{"formula": "orthorhombic ordered W0.5Mo0.5C(100) slab", "sg": "Imm2, no. 44", "case": "4.3 Å thick", "xc": "DFT-HSE06", "DOS within ~0.2 eV of EF [states/eV per atom]": 0.496}
{"formula": "monoclinic Al2Cu2Ni", "sg": "Cm, no. 8", "xc": "DFT-HSE06", "DOS within ~0.2 eV of EF [states/eV per atom]": 0.219}
{"formula": "monoclinic Hf2N3Y2(001) slab", "sg": "C2/m, no. 12", "case": "5.5 Å thick", "xc": "DFT-HSE06", "DOS within ~0.2 eV of EF [states/eV per atom]": 0.510}
{"formula": "trigonal H6K2NiPd(11-20) slab", "sg": "P-3m1, no. 164", "case": "8.4 Å thick", "xc": "GAM", "DOS within ~0.2 eV of EF [states/eV per atom]": 0.055}
{"formula": "Ca3Pd2Au", "sg": "Cmmm", "case": "(010) surface, 14.8 Å film", "xc": "r2SCAN+SOC", "remark": "doubtful", "DOS within ~0.2 eV of EF [states/eV per atom]": 0.369}
{"formula": "monoclinic cobalt ditelluride (CoTe2)", "sg": "C2/m, no. 12", "case": "(110) surface plane, 10.0 Å thick", "xc": "MS-PBEl", "DOS within ~0.2 eV of EF [states/eV per atom]": 0.529}
{"formula": "monoclinic Co2Sn3Y3(010) slab", "sg": "C2/m, no. 12", "case": "8.6 Å thick", "xc": "HSE12s", "DOS within ~0.2 eV of EF [states/eV per atom]": 0.511}
{"formula": "trigonal Co2P2Ti(11-20) slab", "sg": "P-3m1, no. 164", "case": "3.6 Å thick", "xc": "DFT-PBEsol", "DOS within ~0.2 eV of EF [states/eV per atom]": 1.176, "DOS spin polarization near EF [%]": -19.87, "largest on-site spin moment [μB]": 0.661}
{"formula": "hexagonal Al3PtSi2Y3(10-10) slab", "sg": "P-62m, no. 189", "case": "17.8 Å thick", "xc": "DFT-HSE06", "DOS within ~0.2 eV of EF [states/eV per atom]": 0.247}
{"formula": "hexagonal C2MgSSc4(11-20) slab", "sg": "P-6m2, no. 187", "case": "6.7 Å thick", "xc": "DFT-PBEsol", "DOS within ~0.2 eV of EF [states/eV per atom]": 0.467}
{"formula": "monoclinic Cu3Ge2Sr(100) slab", "sg": "C2/m, no. 12", "case": "14.2 Å thick", "xc": "DFT-HSE06", "DOS within ~0.2 eV of EF [states/eV per atom]": 0.224}
{"formula": "orthorhombic AlIr2Mg2(010) slab", "sg": "Immm, no. 71", "case": "11.1 Å thick", "xc": "v2-sregTM", "DOS within ~0.2 eV of EF [states/eV per atom]": 0.460}